Relaxed structures from a DFT study of a regular Si-Si bond near the interface of Si4O5N2 on Si(001)

They can include metastable forms and reference structures, such as a clean host or a free molecule. Learned potentials proposed many of the starting structures, and made any amorphous part.

A reaction's end (H8N22O54SSi154), relaxed in r2SCAN:
239
Lattice="11.5491 0 0 0 11.5491 0 -0.5436 -0.5228 28.8671" pbc="T T T"
O 10.923 7.298 0.168
O 0.399 11.345 0.292
O 3.309 11.32 0.313
Si 10.305 11.415 0.492
Si 2.208 3.55 0.64
Si 9.309 3.843 0.573
O 5.152 6.018 0.582
Si 4.574 7.529 0.643
Si 4.951 11.247 0.617
Si 5.213 3.277 0.822
Si 9.475 7.445 1.004
Si 2.274 7.584 1.004
Si 1.85 11.346 1.11
Si 9.562 1.784 1.805
O 5.552 8.065 1.833
Si 5.473 5.232 2.029
Si 1.792 5.519 2.004
Si 9.55 9.578 1.954
Si 5.488 1.449 2.129
Si 1.838 1.822 2.22
Si 9.374 5.514 2.228
Si 5.531 9.657 2.279
Si 1.817 9.417 2.368
Si 7.583 1.714 3.256
Si 11.353 1.852 3.403
Si 7.384 5.603 3.411
Si 11.404 5.552 3.416
Si 7.612 9.648 3.381
Si 3.644 5.553 3.491
Si 11.336 9.451 3.504
Si 3.695 1.718 3.62
Si 3.684 9.56 3.731
Si 7.487 3.645 4.723
Si 7.489 7.606 4.696
Si 7.574 -0.072 4.81
Si 11.372 3.698 4.848
Si 11.349 7.491 4.799
Si 11.356 11.442 4.775
Si 3.689 3.681 4.902
Si 3.689 7.504 4.86
Si 3.633 11.442 5.043
Si 9.405 3.696 6.149
Si 9.399 7.523 6.122
Si 1.737 3.677 6.226
Si 5.632 3.668 6.202
Si 1.727 7.526 6.174
Si 5.629 7.548 6.172
Si 1.658 11.43 6.247
Si 5.648 11.421 6.213
Si 9.466 11.435 6.183
Si 5.635 5.62 7.542
Si 9.404 5.623 7.529
Si 1.698 9.465 7.522
Si 5.603 9.472 7.537
Si 9.43 9.466 7.495
Si 1.708 1.778 7.604
Si 5.609 1.766 7.581
Si 9.437 1.789 7.554
Si 1.732 5.621 7.568
Si 3.664 1.751 8.912
Si 7.519 1.764 8.929
Si 11.341 1.777 8.943
Si 3.684 5.627 8.906
Si 7.518 5.625 8.939
Si 11.338 5.625 8.913
Si 3.636 9.486 8.858
Si 7.522 9.472 8.894
Si 11.343 9.472 8.886
Si 3.647 7.588 10.246
Si 3.647 -0.175 10.265
Si 7.504 -0.167 10.282
Si 11.352 -0.17 10.283
Si 3.667 3.674 10.256
Si 7.501 3.682 10.273
Si 11.343 3.691 10.283
Si 7.511 7.571 10.278
Si 11.354 7.579 10.26
Si 5.559 -0.171 11.636
Si 9.427 -0.165 11.641
Si 1.74 3.649 11.615
Si 5.577 3.687 11.631
Si 9.412 3.656 11.622
Si 1.727 7.551 11.639
Si 5.561 7.644 11.613
Si 9.445 7.599 11.624
Si 1.741 -0.182 11.653
Si 1.718 5.574 12.942
Si 9.432 5.622 12.867
Si 5.508 5.686 12.873
Si 1.729 1.738 13.027
Si 5.567 1.742 12.993
Si 9.412 1.739 13.016
Si 9.401 9.502 13.047
Si 1.779 9.46 13.055
Si 5.618 9.524 13.093
Si 7.474 5.816 14.091
Si -0.233 5.455 14.251
Si 3.627 5.651 14.309
Si -0.195 9.448 14.349
Si -0.213 1.669 14.387
Si 7.477 1.713 14.372
Si 3.667 1.773 14.391
Si 3.7 9.468 14.483
Si 7.539 9.582 14.529
Si 7.335 3.85 15.266
Si -0.288 7.416 15.493
Si 3.666 3.744 15.712
Si 7.347 7.55 15.691
Si -0.196 -0.241 15.807
Si 3.733 -0.112 15.814
Si 11.209 3.566 15.765
Si 3.716 7.487 15.81
Si 7.62 -0.031 16.044
Si 9.052 3.864 16.744
Si 5.642 4.416 16.782
Si 9.353 7.106 16.788
Si 1.6 7.262 16.808
Si 1.742 0.161 17.029
H 1.711 1.675 16.972
Si 1.685 3.937 16.974
H 1.501 5.62 17.057
Si 5.559 6.703 17.17
Si 5.589 -0.048 17.309
N 9.302 5.425 17.411
Si 9.679 -0.036 17.486
O 8.354 2.719 17.762
O 1.316 8.05 18.199
O 5.363 10.118 18.225
O 6.102 3.911 18.316
N 5.675 1.334 18.429
O 6.639 6.935 18.412
N 9.761 7.644 18.414
O 10.279 1.109 18.542
O 1.864 3.578 18.536
O 9.466 10.245 18.477
Si 6.951 2.562 18.587
S 3.869 6.023 18.636
Si 9.739 6.012 18.938
Si 1.849 -0.019 19.394
O -0.366 5.467 19.434
Si 9.395 8.944 19.437
H 4.51 5.21 19.494
N 3.57 -0.053 19.618
O 3.384 8.775 19.608
Si 4.438 9.992 19.578
Si 1.795 8.448 19.7
Si 4.561 1.356 19.79
Si 7.227 7.049 19.9
N 1.043 1.481 20.016
Si 10.862 1.327 20.06
O 7.455 2.296 20.093
Si 1.914 3.027 20.066
N 7.826 8.671 20.07
N 1.174 10.054 20.09
N 8.561 5.916 20.151
N 3.497 2.556 20.575
O 1.336 7.161 20.65
O 7.578 -0.299 20.842
Si 0.473 5.734 20.801
O 10.393 9.036 20.769
O 5.424 9.74 20.833
O 10.562 0.016 20.949
O 10.156 2.53 20.895
H 6.157 6.802 20.873
O 1.362 4.329 20.96
Si 7.028 9.75 21.104
Si 7.075 1.194 21.242
Si -0.118 10.229 21.209
N 5.393 1.201 21.339
Si 9.063 5.652 21.753
N 10.795 5.874 22.037
H 2.93 0.543 22.088
Si 3.905 1.635 22.078
Si 9.275 2.686 22.275
O 8.655 4.171 22.263
O 8.011 1.676 22.468
O 8.129 6.71 22.556
O 7.312 9.282 22.642
O 0.519 10.405 22.7
Si 7.247 7.814 23.329
O 5.662 7.41 23.369
O 10.215 2.434 23.555
O 3.974 2.062 23.652
H 1.297 4.741 23.746
Si 10.997 6.168 23.726
O 10.831 7.753 24.074
Si 1.02 10.908 24.185
H 7.1 4.38 24.333
N 0.891 5.466 24.323
O 3.244 8.086 24.336
O 2.534 -0.056 24.362
O 9.676 5.544 24.46
O 0.085 0.573 24.685
Si 4.724 7.505 24.686
Si 3.601 1.048 24.915
N 7.856 7.745 24.929
Si 10.497 1.679 24.953
N 0.898 9.494 25.135
N 7.134 4.949 25.167
Si 8.408 6.084 25.321
Si 10.925 8.763 25.347
O 4.931 0.275 25.421
O 4.618 6.019 25.37
O 9.806 9.923 25.425
Si 2.217 8.508 25.543
O 9.209 0.928 25.588
N 5.395 8.613 25.82
O 10.973 2.814 25.986
Si 1.373 5.558 25.978
Si 7.075 8.828 26.037
N 7.284 10.55 26.02
O 3.043 1.958 26.131
Si 5.754 5.14 26.163
O 1.83 7.087 26.226
Si 8.91 11.021 26.233
O 2.501 4.48 26.406
O 2.981 9.391 26.647
Si 5.946 -0.083 26.653
O 10.893 7.924 26.724
N 5.117 3.668 26.79
N 8.889 6.153 26.947
Si 3.422 3.289 27.015
N 0.026 5.268 27.018
Si 4.471 9.099 27.169
O 6.508 1.293 27.302
Si -0.383 3.63 27.358
O 6.309 6.031 27.414
Si 10.475 6.52 27.431
O 7.468 8.38 27.556
O 9.235 11.021 27.826
Si 6.1 2.75 27.924
Si 7.64 6.792 27.947
N 5.115 10.536 27.88
O 0.748 2.826 28.176
O 4.383 7.883 28.213
O 9.927 3.62 28.363
O 7.46 3.443 28.455
H 1.213 7.316 28.518
N 3.208 2.98 28.727

A reaction's end (H8N22O54SSi154), relaxed in r2SCAN:
239
Lattice="11.5491 0 0 0 11.5491 0 -0.5436 -0.5228 28.8671" pbc="T T T"
O 10.913 7.298 0.158
O 0.402 11.34 0.29
O 3.312 11.316 0.318
Si 10.307 11.412 0.489
Si 2.202 3.551 0.636
Si 9.301 3.843 0.572
O 5.162 6.019 0.582
Si 4.58 7.529 0.644
Si 4.954 11.248 0.62
Si 5.208 3.282 0.814
Si 9.468 7.442 0.999
Si 2.28 7.578 1.005
Si 1.852 11.341 1.111
Si 9.567 1.781 1.802
O 5.564 8.065 1.828
Si 5.48 5.23 2.027
Si 1.796 5.514 2.006
Si 9.557 9.573 1.953
Si 5.495 1.454 2.123
Si 1.844 1.819 2.217
Si 9.376 5.512 2.228
Si 5.543 9.655 2.278
Si 1.826 9.412 2.369
Si 7.592 1.708 3.254
Si 11.362 1.846 3.4
Si 11.41 5.545 3.413
Si 7.392 5.596 3.414
Si 7.623 9.641 3.383
Si 3.653 5.545 3.49
Si 11.346 9.442 3.502
Si 3.704 1.712 3.616
Si 3.698 9.552 3.73
Si 7.506 3.636 4.725
Si 7.505 7.597 4.698
Si 7.592 -0.078 4.811
Si 11.39 3.69 4.846
Si 11.365 7.482 4.798
Si 11.373 11.434 4.772
Si 3.71 3.672 4.903
Si 3.706 7.495 4.859
Si 3.653 11.435 5.04
Si 9.427 3.686 6.148
Si 9.419 7.511 6.122
Si 1.757 3.667 6.224
Si 5.654 3.653 6.207
Si 1.745 7.514 6.173
Si 5.646 7.534 6.172
Si 1.679 11.418 6.242
Si 5.669 11.41 6.215
Si 9.488 11.426 6.183
Si 5.661 5.606 7.544
Si 9.432 5.611 7.53
Si 1.722 9.453 7.519
Si 5.626 9.456 7.536
Si 9.459 9.454 7.493
Si 1.739 1.764 7.599
Si 5.644 1.75 7.589
Si 9.471 1.78 7.554
Si 1.758 5.61 7.567
Si 3.694 1.734 8.911
Si 7.562 1.746 8.935
Si 11.379 1.762 8.942
Si 3.711 5.611 8.907
Si 7.549 5.607 8.94
Si 11.368 5.611 8.916
Si 3.661 9.47 8.856
Si 7.55 9.45 8.886
Si 11.372 9.459 8.887
Si 3.676 7.574 10.246
Si -0.158 -0.184 10.285
Si -0.157 3.674 10.284
Si 3.701 3.656 10.255
Si 7.545 3.667 10.28
Si -0.158 7.565 10.265
Si 7.549 7.552 10.278
Si 3.677 11.355 10.264
Si 7.552 11.353 10.276
Si 5.604 -0.178 11.614
Si 1.786 3.635 11.629
Si 9.467 3.623 11.622
Si 5.614 3.67 11.627
Si 1.764 7.535 11.648
Si 5.597 7.634 11.605
Si 9.484 7.573 11.629
Si 9.471 11.334 11.648
Si 1.776 -0.2 11.661
Si 9.526 5.591 12.863
Si 5.542 5.674 12.862
Si 1.757 1.719 13.037
Si 5.59 1.722 12.986
Si 9.426 1.695 13.004
Si 1.77 5.561 12.961
Si 1.818 9.443 13.065
Si 5.669 9.527 13.068
Si 9.494 9.455 13.082
Si 7.542 5.75 14.027
Si -0.166 5.414 14.294
Si 3.687 5.659 14.332
Si -0.211 1.583 14.362
Si 7.491 1.7 14.372
Si 3.702 1.766 14.396
Si -0.107 9.332 14.433
Si 3.764 9.49 14.452
Si 7.591 9.616 14.504
Si 7.315 3.837 15.272
Si 0.015 7.302 15.649
Si 7.61 7.532 15.557
Si 11.18 3.458 15.724
Si 3.651 3.733 15.716
Si 3.742 -0.118 15.818
Si 3.843 7.55 15.798
Si -0.177 11.246 15.814
Si 7.625 -0.026 16.066
Si 9.042 3.845 16.738
Si 5.621 4.452 16.794
Si 9.549 7.073 16.769
H 1.713 1.628 16.946
Si 1.616 3.83 16.928
Si 5.85 6.799 16.89
Si 1.744 0.123 17.046
H 1.361 5.361 16.96
Si 1.948 7.146 17.123
Si 5.573 -0.035 17.331
N 9.306 5.409 17.399
Si 9.687 -0.046 17.482
O 8.307 2.744 17.78
O 1.35 8.257 18.192
O 6.061 3.975 18.337
O 5.33 10.139 18.26
N 5.636 1.37 18.431
N 9.748 7.629 18.422
O 10.258 1.111 18.54
O 1.818 3.456 18.499
S 3.222 5.91 18.55
O 6.343 7.005 18.453
O 9.467 10.234 18.47
Si 6.902 2.61 18.605
Si 9.68 5.996 18.94
H 3.963 6.943 18.973
Si 1.813 0.005 19.422
O 11.122 5.455 19.438
Si 9.374 8.938 19.43
N 3.537 -0.039 19.64
Si 4.409 10.015 19.619
Si 1.743 8.518 19.746
O 3.366 8.776 19.715
Si 4.524 1.378 19.798
Si 7.136 7.073 19.868
N 7.786 8.678 20.029
Si 10.821 1.335 20.068
N 1 1.48 20.056
O 7.403 2.336 20.11
Si 1.873 3.026 20.059
N 8.469 5.918 20.121
N 1.14 10.103 20.154
N 3.455 2.564 20.586
O 1.247 7.209 20.65
O 7.551 -0.276 20.817
Si 0.429 5.747 20.788
O 10.348 9.055 20.778
O 10.111 2.546 20.889
O 1.318 4.341 20.936
H 6.109 6.836 20.886
O 5.411 9.758 20.86
O 10.493 0.033 20.963
Si 7.019 9.768 21.089
Si 7.039 1.211 21.241
Si -0.179 10.257 21.239
N 5.358 1.211 21.345
Si 9.005 5.66 21.73
N 10.742 5.884 22.018
H 2.897 0.55 22.102
Si 3.87 1.645 22.085
Si 9.237 2.696 22.273
O 8.61 4.181 22.252
O 7.979 1.68 22.469
O 8.091 6.721 22.543
O 7.33 9.297 22.621
O 0.443 10.428 22.733
Si 7.232 7.837 23.321
O 5.643 7.451 23.36
O 10.18 2.445 23.553
O 3.947 2.07 23.659
H 1.251 4.733 23.732
Si 10.962 6.177 23.707
O 10.811 7.762 24.063
Si 0.988 10.925 24.203
H 7.077 4.396 24.318
N 0.861 5.473 24.301
O 3.227 8.107 24.332
O 2.507 -0.049 24.369
O 9.649 5.554 24.45
O 0.068 0.599 24.708
Si 4.707 7.525 24.68
Si 3.579 1.052 24.918
N 7.838 7.757 24.922
Si 10.469 1.697 24.955
N 0.878 9.503 25.143
N 7.113 4.96 25.157
Si 8.386 6.094 25.314
Si 10.905 8.769 25.338
O 4.91 0.275 25.417
O 4.603 6.035 25.357
O 9.789 9.933 25.416
Si 2.198 8.518 25.542
O 9.186 0.938 25.592
N 5.379 8.624 25.82
O 10.943 2.834 25.984
Si 1.352 5.562 25.958
Si 7.06 8.836 26.037
N 7.271 10.557 26.02
O 3.029 1.96 26.138
Si 5.734 5.152 26.153
O 1.81 7.091 26.208
Si 8.896 11.027 26.232
O 2.482 4.483 26.387
Si 5.93 -0.076 26.648
O 10.871 7.929 26.715
O 2.963 9.391 26.654
N 5.102 3.68 26.783
N 8.871 6.157 26.94
Si 3.406 3.299 27.008
N 0.013 5.275 27.009
Si 4.456 9.105 27.171
O 6.49 1.303 27.291
Si -0.394 3.641 27.357
O 6.293 6.04 27.404
Si 10.459 6.523 27.421
O 7.456 8.385 27.554
O 9.233 11.018 27.823
Si 6.089 2.76 27.914
Si 7.626 6.796 27.944
N 5.106 10.541 27.878
O 0.74 2.835 28.17
O 4.375 7.889 28.215
O 9.922 3.632 28.37
O 7.454 3.443 28.45
H 1.217 7.305 28.518
N 3.201 2.991 28.723

A reaction's end (H8N22O54SSi154), relaxed in r2SCAN:
239
Lattice="11.5491 0 0 0 11.5491 0 -0.5436 -0.5228 28.8671" pbc="T T T"
O 10.918 7.294 0.148
O 0.405 11.346 0.303
O 3.314 11.323 0.333
Si 10.31 11.416 0.502
Si 2.207 3.558 0.646
Si 9.309 3.842 0.558
O 5.16 6.028 0.589
Si 4.956 11.257 0.64
Si 4.573 7.536 0.657
Si 5.207 3.287 0.818
Si 9.478 7.442 0.999
Si 2.274 7.585 1.017
Si 1.854 11.349 1.125
Si 9.567 1.789 1.807
O 5.553 8.07 1.846
Si 5.48 5.237 2.033
Si 1.798 5.521 2.019
Si 9.558 9.574 1.957
Si 5.493 1.466 2.136
Si 1.843 1.829 2.228
Si 9.389 5.51 2.223
Si 5.539 9.661 2.295
Si 1.823 9.419 2.381
Si 7.591 1.719 3.262
Si 11.358 1.857 3.407
Si 7.399 5.601 3.412
Si 11.41 5.553 3.426
Si 7.624 9.647 3.389
Si 3.655 5.557 3.502
Si 11.342 9.45 3.512
Si 3.701 1.725 3.628
Si 3.692 9.563 3.743
Si 7.501 3.647 4.732
Si 7.503 7.604 4.702
Si 7.587 -0.07 4.815
Si 11.358 7.493 4.81
Si 11.365 11.445 4.779
Si 3.701 3.684 4.913
Si 11.381 3.698 4.858
Si 3.7 7.508 4.872
Si 3.643 11.447 5.05
Si 9.41 7.526 6.135
Si 9.48 -0.11 6.19
Si 1.748 3.678 6.235
Si 5.646 3.668 6.212
Si 9.417 3.696 6.161
Si 1.736 7.528 6.184
Si 5.643 7.55 6.181
Si 5.66 11.422 6.217
Si 1.668 11.432 6.25
Si 5.65 5.621 7.549
Si 9.419 5.623 7.539
Si 1.708 9.47 7.531
Si 5.618 9.476 7.547
Si 9.445 9.473 7.506
Si 1.724 1.776 7.611
Si 5.627 1.762 7.59
Si 9.455 1.788 7.569
Si 1.744 5.623 7.576
Si 3.68 1.747 8.918
Si 7.536 1.754 8.941
Si 3.698 5.627 8.912
Si 7.533 5.624 8.947
Si 11.354 5.625 8.924
Si 3.648 9.49 8.866
Si 7.538 9.484 8.905
Si 11.357 9.48 8.9
Si 11.364 1.775 8.957
Si 3.659 7.591 10.249
Si -0.177 -0.167 10.309
Si 3.658 -0.174 10.28
Si 7.522 -0.166 10.316
Si -0.177 3.691 10.293
Si 3.684 3.672 10.256
Si 7.52 3.676 10.274
Si -0.176 7.581 10.269
Si 7.53 7.577 10.276
Si 9.434 3.639 11.616
Si 1.771 3.653 11.631
Si 5.596 3.678 11.627
Si 1.745 7.554 11.65
Si 9.46 7.6 11.625
Si 5.581 7.654 11.604
Si 1.761 -0.177 11.683
Si 5.563 -0.168 11.658
Si 9.453 -0.162 11.68
Si 9.475 5.609 12.84
Si 5.534 5.689 12.843
Si 5.56 1.75 13.014
Si 1.751 5.581 12.957
Si 1.745 1.75 13.055
Si 9.438 1.754 13.053
Si 1.8 9.455 13.076
Si 5.612 9.515 13.107
Si 9.445 9.487 13.072
Si 7.51 5.767 14.042
Si -0.219 5.431 14.245
Si 3.689 5.666 14.303
Si -0.187 1.705 14.434
Si 7.475 1.714 14.381
Si 3.671 1.801 14.435
Si -0.157 9.412 14.396
Si 3.709 9.45 14.523
Si 7.552 9.616 14.512
Si 7.316 3.849 15.283
Si -0.129 7.354 15.525
Si 7.523 7.541 15.591
Si 3.6 3.799 15.739
Si -0.186 -0.24 15.801
Si 3.732 -0.114 15.816
Si -0.278 3.605 15.832
Si 3.729 7.464 15.87
Si 7.615 -0.028 16.057
Si 9.049 3.846 16.75
Si 5.607 4.438 16.795
Si 9.481 7.07 16.77
Si 1.68 6.867 16.926
Si 1.743 0.154 17.025
H 1.73 1.653 17.047
Si 5.774 6.791 16.95
Si 1.69 4.357 17.058
Si 5.575 -0.063 17.315
N 9.265 5.416 17.412
Si 9.68 -0.047 17.466
O 8.278 2.752 17.781
O 1.373 7.832 18.228
O 5.358 10.085 18.211
O 6.009 3.941 18.346
N 5.641 1.321 18.434
N 9.772 7.618 18.408
O 9.509 10.217 18.444
O 10.218 1.111 18.53
O 1.967 3.682 18.538
O 6.268 6.962 18.516
Si 6.877 2.59 18.61
Si 9.684 5.994 18.945
Si 1.835 -0.087 19.36
Si 9.403 8.927 19.411
O 11.112 5.418 19.451
N 3.551 -0.142 19.616
O 3.42 8.631 19.582
Si 4.428 9.909 19.559
Si 1.807 8.345 19.693
Si 4.523 1.284 19.794
N 1.024 1.451 19.942
Si 7.144 7.084 19.878
Si 10.847 1.295 20.035
Si 1.895 3 20.014
N 7.808 8.682 19.989
O 7.373 2.338 20.12
N 8.473 5.931 20.131
N 1.183 9.96 20.059
N 3.454 2.478 20.546
O 1.354 7.064 20.671
O 7.554 -0.283 20.785
H 4.633 4.984 20.819
Si 0.431 5.67 20.806
O 10.374 8.998 20.762
O 5.426 9.689 20.816
O 10.591 -0.037 20.906
O 10.126 2.476 20.89
H 6.16 6.907 20.941
O 1.286 4.251 20.951
Si 7.033 9.758 21.055
Si 7.029 1.195 21.239
Si -0.105 10.17 21.185
N 5.349 1.134 21.346
Si 9.01 5.649 21.736
N 10.747 5.873 22.023
H 2.879 0.522 22.093
Si 3.869 1.604 22.081
S 4.464 4.779 22.131
O 8.632 4.157 22.227
Si 9.244 2.666 22.263
O 7.98 1.656 22.461
H 5.116 5.898 22.478
O 8.094 6.694 22.576
O 7.376 9.296 22.587
O 0.539 10.358 22.673
Si 7.271 7.859 23.329
O 5.665 7.527 23.385
O 10.173 2.436 23.554
H 1.557 5.182 23.645
O 3.951 2.01 23.659
Si 10.966 6.181 23.71
O 10.762 7.776 24.024
Si 1.01 10.879 24.164
H 7.068 4.41 24.303
N 0.865 5.494 24.318
O 2.518 -0.089 24.386
O 3.233 8.109 24.354
O 9.673 5.546 24.476
O 0.057 0.546 24.622
Si 4.719 7.552 24.707
Si 3.582 1.022 24.928
Si 10.494 1.668 24.933
N 7.853 7.767 24.935
N 7.118 4.962 25.149
N 0.877 9.471 25.127
O 4.622 6.042 25.338
Si 8.394 6.091 25.316
Si 10.896 8.754 25.319
O 4.914 0.255 25.44
O 9.793 9.924 25.433
O 9.213 0.93 25.599
Si 2.201 8.509 25.568
N 5.387 8.634 25.851
O 11.011 2.781 25.971
Si 1.361 5.564 25.97
N 7.281 10.56 26.038
O 3.037 1.947 26.141
Si 5.741 5.151 26.149
Si 7.071 8.841 26.057
Si 8.909 11.027 26.245
O 1.858 7.08 26.259
O 2.492 4.481 26.391
Si 5.94 -0.075 26.668
O 10.883 7.892 26.683
O 2.964 9.406 26.665
N 5.105 3.681 26.782
N 8.866 6.146 26.945
Si 3.41 3.291 27.007
N 0.007 5.254 26.99
Si 4.454 9.12 27.194
O 6.501 1.309 27.3
Si -0.384 3.613 27.337
O 6.29 6.045 27.401
Si 10.457 6.503 27.412
O 7.468 8.382 27.569
O 9.239 11.02 27.836
Si 6.089 2.766 27.919
N 5.112 10.55 27.902
Si 7.626 6.789 27.951
O 0.737 2.835 28.189
O 4.372 7.901 28.233
O 9.904 3.595 28.317
O 7.443 3.461 28.468
H 1.207 7.311 28.532
N 3.201 2.993 28.725

A reaction's end (H8N22O54SSi154), relaxed in r2SCAN:
239
Lattice="11.5491 0 0 0 11.5491 0 -0.5436 -0.5228 28.8671" pbc="T T T"
O 10.912 7.297 0.165
O 0.403 11.348 0.292
O 3.312 11.322 0.319
Si 10.308 11.415 0.493
Si 2.201 3.555 0.645
Si 9.299 3.844 0.572
O 5.156 6.022 0.583
Si 4.579 7.534 0.645
Si 4.955 11.252 0.619
Si 5.205 3.283 0.819
Si 9.467 7.448 1.004
Si 2.28 7.585 1.007
Si 1.853 11.348 1.112
Si 9.569 1.786 1.804
O 5.567 8.07 1.826
Si 5.479 5.235 2.028
Si 1.799 5.522 2.01
Si 9.56 9.579 1.957
Si 5.497 1.455 2.126
Si 1.846 1.824 2.223
Si 9.379 5.515 2.228
Si 5.546 9.661 2.276
Si 1.829 9.42 2.371
Si 7.595 1.716 3.255
Si 11.363 1.855 3.402
Si 7.394 5.603 3.413
Si 11.412 5.555 3.415
Si 7.626 9.65 3.384
Si 3.657 5.555 3.494
Si 11.35 9.451 3.505
Si 3.708 1.72 3.619
Si 3.702 9.561 3.729
Si 7.51 3.645 4.725
Si 7.51 7.606 4.698
Si 7.596 -0.069 4.811
Si 11.395 3.701 4.845
Si 11.37 7.493 4.801
Si 11.378 11.443 4.772
Si 3.715 3.682 4.904
Si 3.712 7.507 4.862
Si 3.658 11.443 5.041
Si 9.433 3.7 6.146
Si 9.423 7.526 6.124
Si 9.493 -0.111 6.181
Si 1.763 3.678 6.223
Si 5.66 3.665 6.207
Si 1.751 7.527 6.174
Si 5.653 7.548 6.175
Si 1.684 11.429 6.241
Si 5.674 11.422 6.214
Si 9.481 1.794 7.55
Si 5.669 5.619 7.544
Si 9.439 5.623 7.528
Si 1.728 9.467 7.521
Si 5.635 9.473 7.538
Si 9.464 9.471 7.495
Si 1.747 1.776 7.597
Si 5.65 1.762 7.588
Si 1.765 5.622 7.567
Si 3.7 1.749 8.909
Si -0.161 1.776 8.939
Si 7.573 1.763 8.927
Si 3.719 5.625 8.906
Si 7.557 5.622 8.939
Si 11.375 5.625 8.914
Si 3.669 9.489 8.856
Si 7.558 9.477 8.892
Si 11.377 9.477 8.888
Si 3.685 7.591 10.24
Si -0.147 -0.165 10.288
Si 3.686 -0.175 10.267
Si 7.571 -0.164 10.285
Si -0.149 3.688 10.279
Si 3.707 3.67 10.253
Si 7.554 3.679 10.274
Si -0.153 7.581 10.259
Si 7.561 7.572 10.269
Si 5.617 -0.134 11.611
Si 9.474 3.632 11.614
Si 1.792 3.652 11.626
Si 5.623 3.682 11.621
Si 1.771 7.556 11.637
Si 9.49 7.592 11.624
Si 5.61 7.654 11.594
Si 1.786 -0.176 11.667
Si 9.492 -0.187 11.664
Si 9.525 5.602 12.842
Si 5.559 5.69 12.843
Si 1.76 5.587 12.946
Si 1.762 1.744 13.046
Si 9.453 1.725 13.027
Si 5.584 1.755 13.01
Si 5.711 9.559 13.039
Si 1.828 9.459 13.061
Si 9.521 9.47 13.082
Si 7.55 5.743 14.019
Si -0.181 5.44 14.276
Si 3.692 5.661 14.295
Si -0.184 1.64 14.403
Si 7.502 1.709 14.374
Si 3.686 1.829 14.429
Si -0.087 9.347 14.447
Si 3.804 9.558 14.406
Si 7.616 9.624 14.499
Si 7.316 3.839 15.281
Si 7.655 7.531 15.536
Si 0.046 7.303 15.647
Si 4.049 7.579 15.658
Si -0.169 -0.28 15.813
Si 3.746 -0.084 15.815
Si 11.223 3.535 15.767
Si 3.574 3.812 15.764
Si 7.635 -0.024 16.064
H 2.796 7.724 16.527
Si 9.054 3.845 16.741
Si 5.608 4.444 16.791
Si 9.578 7.061 16.768
Si 5.927 6.771 16.888
Si 1.749 0.126 17.048
H 1.734 1.619 17.021
Si 1.559 4.194 17.047
Si 5.579 -0.038 17.319
Si 1.674 6.626 17.348
N 9.327 5.404 17.414
Si 9.691 -0.051 17.482
O 8.312 2.739 17.779
O 5.327 10.123 18.228
O 6.063 3.958 18.329
O 1.212 7.88 18.335
N 5.639 1.353 18.433
O 6.405 7 18.44
N 9.738 7.626 18.42
O 10.251 1.104 18.543
O 1.806 3.479 18.509
O 9.47 10.229 18.472
Si 6.905 2.597 18.602
S 3.447 5.889 18.577
Si 9.698 5.999 18.954
H 4.011 7.014 19.038
Si 1.813 -0.045 19.409
Si 9.374 8.932 19.431
O 11.151 5.488 19.469
N 3.536 -0.068 19.634
O 3.331 8.755 19.608
Si 4.396 9.985 19.578
Si 4.52 1.353 19.795
Si 1.726 8.416 19.779
Si 7.161 7.058 19.873
N 1.006 1.443 20.043
N 7.791 8.666 20.037
Si 10.828 1.309 20.067
O 7.402 2.318 20.109
Si 1.869 3.003 20.053
N 8.488 5.907 20.134
N 1.136 10.031 20.125
N 3.451 2.538 20.578
O 7.526 -0.3 20.811
Si 0.439 5.715 20.848
O 1.313 7.148 20.791
O 10.349 9.021 20.782
O 5.388 9.703 20.823
O 10.503 -0.003 20.949
O 10.119 2.516 20.898
H 6.116 6.812 20.871
O 1.306 4.295 20.966
Si 6.995 9.744 21.082
Si 7.032 1.191 21.238
Si -0.17 10.22 21.228
N 5.352 1.189 21.345
Si 9.001 5.637 21.746
N 10.732 5.852 22.048
H 2.893 0.532 22.102
Si 3.863 1.629 22.08
O 8.597 4.155 22.25
Si 9.233 2.673 22.274
O 7.98 1.65 22.464
O 8.08 6.699 22.552
O 7.295 9.277 22.618
O 0.469 10.407 22.716
Si 7.217 7.818 23.324
O 5.63 7.425 23.366
O 10.17 2.441 23.561
O 3.937 2.062 23.653
Si 10.952 6.16 23.73
H 1.234 4.71 23.753
O 10.8 7.746 24.078
Si 0.99 10.912 24.193
H 7.07 4.386 24.335
N 0.856 5.462 24.316
O 3.219 8.1 24.336
O 2.506 -0.058 24.372
O 9.636 5.537 24.467
O 0.06 0.583 24.685
Si 4.698 7.516 24.687
Si 3.575 1.048 24.917
N 7.829 7.751 24.923
Si 10.472 1.687 24.955
N 0.872 9.495 25.14
N 7.102 4.957 25.169
Si 8.376 6.089 25.325
Si 10.9 8.762 25.346
O 4.91 0.277 25.416
O 4.591 6.033 25.375
O 9.784 9.925 25.421
Si 2.192 8.513 25.545
O 9.191 0.934 25.603
N 5.373 8.624 25.818
O 10.966 2.819 25.984
Si 1.349 5.557 25.969
Si 7.053 8.836 26.036
N 7.268 10.557 26.019
O 3.026 1.957 26.138
Si 5.726 5.151 26.166
O 1.805 7.087 26.216
Si 8.894 11.023 26.238
O 2.477 4.478 26.399
Si 5.929 -0.075 26.647
O 10.87 7.927 26.726
O 2.957 9.39 26.655
N 5.096 3.676 26.79
N 8.865 6.16 26.949
Si 3.403 3.292 27.014
N 0.006 5.27 27.016
Si 4.451 9.108 27.17
O 6.49 1.303 27.293
Si -0.395 3.633 27.357
O 6.289 6.04 27.415
Si 10.455 6.521 27.429
O 7.448 8.387 27.554
O 9.228 11.011 27.829
Si 6.085 2.758 27.92
N 5.101 10.544 27.876
Si 7.621 6.801 27.951
O 0.733 2.835 28.184
O 4.373 7.892 28.215
O 9.909 3.618 28.353
O 7.445 3.446 28.461
H 1.214 7.312 28.522
N 3.197 2.986 28.728
